Hf3Ge3N8 (space group R-3m) was studied in r²SCAN (remark: doubtful), where its heat of formation equals -0.8 eV atom⁻¹.